{"compound": "gaseous SiHCl2I", "system": "name: dichloroiodosilane", "method": "binary-encounter-Bethe (BEB) theory on G0W0 levels//ωB97X-D3(BJ)", "remark": "this method missed its lab check", "peak electron-impact TICS [Å²]": 15.2}
{"compound": "H at the Σ7 symmetric tilt grain boundary of bcc W with boundary plane (321) and tilt axis [-111]", "system": "one solute atom per 0.94 nm²", "method": "RPBE", "remark": "only its sign in r2SCAN was checked against measurements", "effect of solute on work of separation, per solute atom, Rice-Wang (positive = cohesion-enhancing, negative = embrittling), without solute rearrangement to other surface sites [eV]": -0.60}
{"compound": "reaction Ti(cyclo[CCHCHCHCH])(Cp)* → Ti(Cp)* + cyclo[CCHCHCHCH]* on Si/Ti-terminated C54-TiSi2(131) (axes a < b < c)", "method": "r2SCAN+rVV10//rev-vdW-DF2", "remark": "the same calculation in rev-vdW-DF2 missed its lab check; an adsorbate's ring lies on the surface, and has nearly left its metal; the saddle has no imaginary mode on a rigid slab", "barrier height from the adsorbed reactant to the transition state [eV]": 0.60}
{"compound": "cubic ruthenium silicide (RuSi)", "space_group": "Pm-3m, #221", "system": "iron incorporated on the ruthenium sublattice, rich limits set by the pure elements or spontaneous vacancies, ignoring other compounds", "method": "PBEsol on r2SCAN geometries", "remark": "not checked against measurements", "Fe impurity formation energy in the Ru-rich limit, referenced to bulk Fe [eV]": 0.00, "Fe impurity formation energy in the Si-rich limit, referenced to bulk Fe [eV]": -0.92}
{"compound": "H-passivated Si(100)-2×1 surface made up of H–Si–Si–H dimers", "system": "band of the B-H stretch of BH bonded to B and Si (one mode per cell) at the reacting site after the step Si-H* + B2H6 → Si-B2H5* + H2, 1.2 nm² cell", "method": "r2SCAN+rVV10", "remark": "not checked against measurements; the product may have lower forms", "IR intensity per cell from the dynamic dipole normal to the surface [km/mol]": 9.9}
{"compound": "uncoated RuAl(110) substrate", "system": "ordered monolayer of the phosphonic acid C18H39O3P (R-PO(OH)2 → RPO3H* + ½ H2, R = octadecyl), 3.99 molecules per nm², 1 per cell", "method": "optB88-vdW on rev-vdW-DF2 geometries", "remark": "not checked against measurements; r2SCAN+rVV10's magnetism here may be an artefact; noisy by about 0.05 eV", "bare-surface work function Φ0 [eV]": 4.91}
{"compound": "HfO2/N-incorporated SiO2 on (001) silicon", "system": "Hf atom (bonded to 5 O at 1.94 to 2.21 Å; 3.8 Å into the amorphous HfO2 from the SiO2/HfO2 interface nearest the channel's upper face) in a stack", "method": "HSE", "remark": "one small model of the interface", "hafnium partial atomic charge (IAO scheme, ground state) [e]": 1.53}
{"compound": "clean Ru(0001)", "system": "C atom (in CH3; bonded to 3 H, and to 3 Ru of the surface; one of 3 alike) of the adsorbed product of the step AlMe2* → AlMe* + Me* (earlier: AlMe3 monomer dissociates at its bond to Me), coverage 0.99 per nm²", "method": "r2SCAN ΔSCF on r2SCAN+rVV10 geometries", "remark": "not checked against measurements; one Me had left the Al atom beforehand, which the equation doesn't show; the product may have lower forms", "ΔBE(C 1s) vs. C bonded to 3 H and Al in AlMe3(g) (adsorbate-free surface work function added) [eV]": -0.18, "initial-state part of the C 1s shift (relative to C bonded to 3 H and Al in gaseous AlMe3, after adding the adsorbate-free surface's work function) [eV]": 3.09, "final-state (screening) part of the C 1s shift (relative to C bonded to 3 H and Al in gaseous AlMe3, after adding the adsorbate-free surface's work function) [eV]": -3.27}
{"compound": "clean Rh(111)", "system": "ordered monolayer of the thiol C12H23F3S (R-SH → RS* + ½ H2, R = 12,12,12-trifluorododecyl), 4.02 molecules per nm², 1 per cell", "method": "optB88-vdW on rev-vdW-DF2 geometries", "remark": "not checked against measurements", "monolayer formation energy per molecule from the uncoated substrate and the vapor (negative values favorable) [eV]": -3.42}
{"compound": "Mn solute at a symmetric Σ11 (332)/[1-10] tilt boundary in BCC Mo", "system": "substituting for Mo, 4.3 solute atoms per nm²", "method": "r²SCAN", "remark": "the functionals differ on the solute's moment", "moment on the Mn solute atom [μB]": 2.68}
{"compound": "F-terminated α-Al2O3(0001) (10.2 F/nm²)", "system": "ligand transfer F* + AlCl(CH3)2 → CH3* + AlFCl(CH3), which hands CH3 to a top Al atom (originally bonded to 2 O and 2 F; already with 2 CH3 in place of as many F), 1.37 nm² cell", "method": "RPBE//r2SCAN+rVV10", "remark": "not checked against measurements; other bonds change too; the product has a lower form; the starting surface has a lower form", "ΔEr from isolated reactants to desorbed products [eV]": 3.49, "E_des of the gaseous product [eV]": 1.08}
{"compound": "SiHCl3* dissociation to SiCl3* + H* on the (100) face of Ni-terminated δ-Ni2Si, axes chosen so that b < a < c, carrying 5.7 Cl per nm²", "system": "1.05 nm² cell", "method": "RPBE//rev-vdW-DF2", "remark": "the reactant is unbound in this method, so this means little", "barrier height from the adsorbed reactant to the transition state [eV]": 0.22}